DFT results

the aluminum hafnium oxide Al2HfO5 (space group Cmcm) was studied in r2SCAN, where its net magnetization equals 0.0 μB/atom. The Li(Be) defect in Be4BPS4 (space group R3m) was studied in the study of a defect (r2SCAN, against HSE06's band edges), where its ΔHf of the defect at EF = E_VBM + Eg/2 in its most favorable growth limit equals -0.13 eV. Within HSE06, the cesium indium oxide CsInO2 (space group I-42d) is found to have a calculated direct band gap of 3.42 eV, a calculated electronic band gap Eg with SOC included of 3.42 eV, a crystal density of 5.47 g/cm³ and a signed distance to the hull of all other phases (positive above) of -21 meV/atom. Hf3Zr4TaC4N4 (space group P63/mmc) was studied in r2SCAN, where its net magnetization equals 0.0 μB/atom.